First-principles data

With HSE06 (on a learned potential's structures, which DFT didn't relax again where its forces were small, with any size correction from that potential's own relaxations, and in HSE06's lattice), we obtain for LaBiAl2O6 (R3) (ion: Cu, by: interstitial, directions: 1) a HSE06 migration barrier of interstitial Cu along the lowest-energy path of 2.09 eV. Calculations on alpha-niobium(IV) oxide with a search for hops corrected in HSE06 (with a learned potential, which alone relaxed some or all structures) yield a HSE06 migration barrier of interstitial Cu along the lowest-energy path of 0.24 eV. Calculations on GaAlO3 (R3c, no. 161) (ion: Cu, by: interstitial, directions: 1) with HSE06 (on a learned potential's structures, which DFT didn't relax again where its forces were small, with any size correction from that potential's own relaxations, and in HSE06's lattice) yield a HSE06 migration barrier of interstitial Cu along the lowest-energy path of 2.04 eV. With HSE06 (on a learned potential's structures, which DFT didn't relax again where its forces were small, with any size correction from that potential's own relaxations, and in HSE06's lattice), we obtain for ScVO3 (Pnma) a HSE06 migration barrier of interstitial Cu along the lowest-energy path of 0.34 eV. With a search for hops corrected in HSE06 (with a learned potential, which alone relaxed some or all structures), we obtain for Rb3V5O14 (P31m, no. 157) (ion: Cu, by: interstitial, directions: 1) a HSE06 migration barrier of interstitial Cu along the lowest-energy path of 1.07 eV. With a search for hops corrected in HSE06 (with a learned potential, which alone relaxed some or all structures), we obtain for LuSiO2(BO3) (P2_1/c, no. 14) a HSE06 migration barrier of interstitial Cu along the lowest-energy path of 0.1 eV. Calculations on ZrTi2O6 (Pnma, no. 62) (ion: Cu, by: interstitial, directions: 1) with a search for hops corrected in HSE06 (with a learned potential, which alone relaxed some or all structures) yield a HSE06 migration barrier of interstitial Cu along the lowest-energy path of 2.60 eV. With a search for hops corrected in HSE06 (with a learned potential, which alone relaxed some or all structures), we obtain for Ni8Cr2O11 (P-1, no. 2) a HSE06 migration barrier of interstitial Cu along the lowest-energy path of 2.11 eV. Calculations on holmium digermanate (Ho2Ge2O7) (C2/m, no. 12) with a search for hops corrected in HSE06 (with a learned potential, which alone relaxed some or all structures) (remark: here with no correction for the supercell's size) yield a HSE06 migration barrier of interstitial Cu along the lowest-energy path of 0.44 eV. With a search for hops corrected in HSE06 (with a learned potential, which alone relaxed some or all structures), we obtain for pyrochlore yttrium digermanate (Fd-3m, no. 227) (ion: Cu, by: interstitial, directions: 1) a HSE06 migration barrier of interstitial Cu along the lowest-energy path of 2.02 eV. With a search for hops corrected in HSE06 (with a learned potential, which alone relaxed some or all structures), we obtain for LuYSc2O6 (R-3, no. 148) (ion: Cu, by: interstitial, directions: 1) a HSE06 migration barrier of interstitial Cu along the lowest-energy path of 1.59 eV. With a search for hops corrected in HSE06 (with a learned potential, which alone relaxed some or all structures), we obtain for Y2BeO4 (Pnma, no. 62) (ion: Cu, by: interstitial, directions: 1) a HSE06 migration barrier of interstitial Cu along the lowest-energy path of 0.05 eV.